When the dipolar dissociation (DD) channel e⁻ + TaH2F2 → F⁻ + [TaH2F]⁺ + e⁻ (gas phase) is calculated with CCSD(T)//ωB97X-D3(BJ) (remark: not checked against measurements), the 0 K thermochemical threshold energy is 11.25 eV.

We ran harmonic transition-state theory on RPBE//rev-vdW-DF2 on the reaction MoO2I2* + Si(CH3)3* → MoO2I* + SiI(CH3)3* on Mo(110) (remark: a bond is so stretched that an adsorbate may be little more than its pieces) and found that its lg(k_rev/s⁻¹) at 300 °C, site-normalised, unit coverages is 3.2.

When polar orthorhombic (Pca21) ZrO2 with La on 12.5% of the cation sites, Ce on 6.25% of the cation sites and compensating vacancies on 3.12% of the O sites (stress-free, one quasi-random Zr26La4Ce2O62 cell) is calculated with r²SCAN+rVV10 (remark: the polar phase is strongly distorted), the volume/cation is 35.61 Å3 and the average polar distortion amplitude per anion, measured from the fluorite positions is 0.176 angstrom.

When Ti(OEt)4 adsorbed on hydroxylated α-Al2O3(0001), with 15.3 bridging OH per nm² (coverage 0.73 per nm², intact) is calculated with HSE06-D3//r²SCAN+rVV10 (remark: not checked against measurements; counts from the monomer, though the vapour can be largely dimers), the E_slab+ads − E_slab − E_ads,free is -1.71 eV.

We ran r²SCAN-D4/SMD//B3LYP-D4 with no outer waters on the aqueous conversion of [Co(C2H2N3)(H2O)5]⁺ (octahedral, quartet, ligand bound by 1 ring N) to [Co(C2H2N3)(H2O)4]⁺ (trigonal bipyramidal, quartet, ligand bound by 1 ring N) (balanced by liquid water; ligand, in any protonation state: 1,2,3-triazole) (remark: not checked against measurements) and found that its standard-state Gibbs free energy change (25 °C) is 12.7 kJ mol⁻¹.

When perovskite-type SrHfO3 in which scandium replaces 1 of the hafnium atoms and fluorine replaces 1 of the oxygen atoms in 8 formula units (relaxed to zero stress, lowest-energy configuration sampled, SG P1) is calculated with HSE06 on r²SCAN+rVV10 geometries (remark: not checked against measurements), the calculated Eg is 5.8 eV.

We ran r²SCAN+rVV10 on AlMe2Cl adsorbed on hydroxylated wurtzite ZnO(10-10), with 3.0 terminal OH, 3.0 bridging OH and 3.0 H2O per nm² (coverage 0.75 × 10¹⁴ cm⁻², molecular state) (remark: a bond of the surface opens) and found that its q_ads (Bader, net) is 0.03 e and its vacuum-level change caused by the adsorbate is 0.68 eV.

When Si–O scission in Si(OH)2F-OH by H3PO4(aq) (explicit solvation by 3 further H2O, 1 mol dm⁻³ etchant, by an associative mechanism) is calculated with ωB97M-V/SMD//B3LYP-D4 (remark: this method missed its lab check), the ΔG(separated reactants → reactant complex) at 25 °C is 15.7 kJ mol⁻¹, the ΔG_TS1 relative to the sum of the isolated reactants (Si–O bond making, T = 25 °C) is 34.9 kJ mol⁻¹, the G_rel of the 1st intermediate (adduct, T = 25 °C, referenced to separated reactants) is 29.4 kJ mol⁻¹, the second-intermediate free energy referenced to the free reactants (adduct, 25 °C) is 32.9 kJ mol⁻¹, the ΔG(separated reactants → Si-O cleavage TS3) at 25 °C is 41.6 kJ mol⁻¹ and the Gibbs energy ΔG of the post-reactive complex relative to the reactants at infinite separation (25 °C) is 16.5 kJ mol⁻¹.

We ran optB88-vdW//r²SCAN+rVV10 on pentakis(dimethylamido)tantalum adsorbed on a full inhibitor layer of (dimethylamino)trimethylsilane (bound by SiMe3(NMe2) → SiC5H14N* + ½ H2; 2.0 per nm²) on clean W(110) (lateral cell area: 1.48 nm²) (remark: not checked against measurements) and found that its molecular ΔE_ads (negative for binding) is -0.85 eV.

When the gas-phase dissociation SnCl(OEt) → SnCl + OEt is calculated with B2GP-PLYP-D3(BJ)//ωB97X-D3(BJ) (remark: not checked against measurements; a structure keeps a stray imaginary mode), the ΔE_diss(0 K) is 3.52 eV.

We ran ωB97M-V//r²SCAN+rVV10 on HfCl4(ads) on a-InGaZnO4, OH site density 6.9 /nm² (coverage 0.86 × 10¹⁴ cm⁻², molecular state) (remark: not checked against measurements; one small patch, and a learned potential made the glass; the surface is metastable, as it has a lower form; a bond of the surface opens) and found that its E_slab+ads − E_slab − E_ads,free is -3.12 eV.

We ran harmonic transition-state theory on rev-vdW-DF2 on BO* dissociation to B* and O* on the Si-terminated NiSi2(111) surface (remark: this method missed its lab check on barriers) and found that its log10 k_fwd (s⁻¹) at 200 °C is -10.5, its log10 k_fwd (s⁻¹) at 300 °C is -6.4, its log10 k_fwd (s⁻¹) at 400 °C is -3.5 and its lg(k_rev/s⁻¹) at 300 °C, site-normalised, unit coverages is 8.7.